Simulation summary

Formula  Symmetry  Case  Method  Remark  Result
Co3Cr4(PO4)6 (001) surface  P-1  top layer O, then Cr, O and P, from the bulk band edges  hybrid DFT (HSE06)  -  IP 7.3 eV
LaSbOSe2 (001) surface  P4/nmm  top layer Se, then Sb  r²SCAN+rVV10  -  isotropic surface stress f (tensile positive) 0.3 N/m
Ba2IrO4  I4/mmm  -  DFT (r2SCAN)  -  net magnetization 0.094 T; spin polarisation at the Fermi level -33 %
URhSn (10-10) surface  P-62m  top layer Sn, then Rh  DFT (r2SCAN)  -  WF 4.4 eV
fibrous red phosphorus  -  substitutional Se, 2i position, fractional coordinates 0.29, 0.37, 0.33  r²SCAN+rVV10 with HSE06 band edges  -  zero-phonon line (ZPL) for electron capture at q = +1 1.29 eV; reorganisation energy λ for electron capture by a centre of charge +1 0.54 eV; mean phonon energy ħω for electron capture at q = +1 22 meV; lower bound on the electron–phonon coupling strength (Huang–Rhys S) for electron capture at defect charge +1 24.5; classical activation energy for non-radiative electron capture by a centre of charge +1 0.26 eV; free-to-bound emission peak (radiative electron capture, initial q = +1) 0.75 eV
GdAu2Si2 (101) surface  I4/mmm  top layer a half-occupied layer of Gd, then Au  DFT (r2SCAN)  -  site-projected magnetic moment of the outermost Gd atoms 7.12 μB
CdSi0.125Ge0.875As2  I-42d  randomly mixed alloy  r²SCAN+rVV10  -  average germanium–arsenic nearest-neighbour (NN) separation 2.43 Å; average silicon–arsenic nearest-neighbour (NN) separation 2.37 Å
Sc2GeSe4  Fd-3m  Ge on Se's site  r²SCAN+rVV10 with HSE06 band edges  -  E_ZPL (hole capture, initial charge -2) 0.66 eV; Franck–Condon shift for hole capture at charge -2 0.12 eV; mean phonon energy ħω for hole capture at q = -2 24 meV; Huang–Rhys factor (lower bound) for hole capture in the -2 charge state 5.2; classical barrier ΔEb for non-radiative hole capture in the -2 charge state 0.57 eV; Eem (radiative h⁺ capture, initial charge -2) 0.53 eV
CaCu2O3  Pmmn  (001) surface, ending in Ca over O  DFT (r2SCAN)  The ionisation energy lies outside the usual range, so it may be wrong  site-projected magnetic moment of the outermost Cu atoms 0.48 μB
Pb0.25Cd0.75Se  P6_3mc  randomly mixed alloy  hybrid DFT (HSE06)  The cell didn't keep the structure that is given, since its atoms moved up to 1.0 Å from their sites, so its values are those of a distorted form  calculated bandgap energy 1.9 eV
CsCl-type YbTl  -  neutral missing Tl atom, Tl-rich regime  DFT (r2SCAN)  -  formation energy 1.4 eV
Y3CuO6  P-1  missing Y atom, 2i site at (0.39, 0.47, 0.73), in equilibrium with the host's decomposition products  r²SCAN with HSE06 band edges  further charges may be stable  formation energy in the +2 charge state with the Fermi level at the valence band maximum 2.08 eV; formation energy in the +1 charge state with the Fermi level at the valence band maximum 2.35 eV; formation energy in the 0 charge state with the Fermi level at the valence band maximum 3.07 eV; formation energy in the -1 charge state with the Fermi level at the valence band maximum 4.29 eV; formation energy in the -2 charge state with the Fermi level at the valence band maximum 6.01 eV; formation energy in the -3 charge state with the Fermi level at the valence band maximum 7.81 eV
sphalerite zinc telluride  -  complex formed by the H interstitial and a Cl-for-Te substitution  DFT (r2SCAN)  -  Eb for (Cl_Te–H_i)⁺² formed from Cl_Te⁺¹ + H_i⁺¹ (isolated defects minus complex) -0.28 eV; Eb for (Cl_Te–H_i)⁰ formed from Cl_Te⁺¹ + H_i⁻¹ (isolated defects minus complex) 1.19 eV
TiW  Fd-3m  Y in dilute solid solution  DFT (r2SCAN)  it replaces W  solution energy E_sol at solute saturation 2.14 eV; misfit volume ΔV 12.2 Å³ per solute atom
A15 V3As  Pm-3n  (110) surface, ending in half a plane of As over V  DFT (r2SCAN)  -  surface energy γ̄ (mean of top and bottom surfaces) 2.36 J/m²; mean surface stress (fxx + fyy)/2 (tension positive) 2.7 N/m
Ru2B3  P6_3/mmc  neutral missing Ru atom, Ru-rich regime  DFT (r2SCAN)  -  unrelaxed defect formation energy 4.23 eV; net moment change 0.0 μB
YPdGa2 (001) surface  Cmcm  top layer Ga, then YPd  DFT (r2SCAN)  -  out-of-plane displacement of outer gallium atoms (positive away from the slab centre) -0.26 Å
ZnAlSbTe  R3m  N-for-Te substitution, optimal growth conditions for forming the defect  r²SCAN+rVV10 with HSE06 band edges  -  formation energy in the 0 charge state with the Fermi level at the valence band maximum 3.83 eV; formation energy in the -1 charge state with the Fermi level at the valence band maximum 3.88 eV
Ta1.5Mo0.5B  I4/mcm  randomly mixed alloy  DFT (r2SCAN)  The cell didn't keep the structure that is given, since the atoms of one kind of site moved 0.24 Å together, so its values are those of a distorted form  formation energy per atom -0.5 eV per atom
SrBe3O4  P-62c  N-for-O substitution, on the 6g position, fractional coordinates 0.33, 0, 0  r²SCAN with HSE06 band edges  -  E(+2/+1) - E_VBM 1.04 eV; E_CBM - E(+2/+1) 4.69 eV; E(+1/0) - E_VBM 1.07 eV; donor ionization energy (+1/0) 4.66 eV; acceptor ionization energy (0/-1) 2.73 eV; E_CBM - E(0/-1) 2.99 eV
alpha-pentatantalum trisilicide (101) surface  I4/mcm  top layer Ta, then Si  DFT (r2SCAN)  -  isotropic surface stress f (tensile positive) 1.1 N/m
BaSrGa3 (010) surface  Cmcm  top layer Ba, then Ga  DFT (r2SCAN)  -  isotropic surface stress f (tensile positive) 0.7 N/m
CdInPSe  R3m  Cd diffusion via vacancies, ion charge: 2, path: the easiest  r²SCAN+rVV10 on a learned potential's paths  -  barrier height for migration 0.99 eV
CdGe0.625Si0.375P2  I-42d  random alloy  DFT (r2SCAN)  -  average germanium–phosphorus nearest-neighbour (NN) separation 2.33 Å; average silicon–phosphorus nearest-neighbour (NN) separation 2.26 Å
NaFe(SO4)F·2H2O (100) surface  P2_1/m  top layer 2 H, then Na, from the bulk band edges  r²SCAN+U  -  IP 5.2 eV
Sr3MgGe2  Ibam  (121) surface, ending in Sr over Sr  DFT (r2SCAN)  -  out-of-plane displacement of outer strontium atoms (positive away from the slab centre) -0.43 Å
CaAg2ZrF8  I-4  (100) surface, ending in F over F and 2 F, from the bulk band edges  DFT (r2SCAN)  -  electron affinity 3.5 eV
SrPTe3  P2_1/c  hole trapped by its own lattice distortion  r²SCAN+rVV10  no self-trapped carrier was found  self-trapping energy EST 0.00 eV
Ca3CuIrO6 (11-1) surface  C2/c  top layer Ca, then CaO2, from the bulk band edges  hybrid DFT (HSE06)  -  IP 3.7 eV
Ag(NH3)Br  P21/m  (100) surface, ending in Br over 2 H, from the bulk band edges  hybrid DFT (HSE06)  -  IP 7.6 eV
rock salt calcium sulfide  Fm-3m  S interstitial  r²SCAN with HSE06 band edges  -  spectral width of the emission at T = 300 K (e⁻ capture, initial q = +1) 0.40 eV
Dy2O3  Ia-3  interstitial C  hybrid DFT (HSE06)  4f levels left out  acceptor ionization energy (0/-1) 3.69 eV; E_CBM - E(0/-1) 1.80 eV; E(-1/-2) - E_VBM 4.49 eV; E_CBM - E(-1/-2) 0.99 eV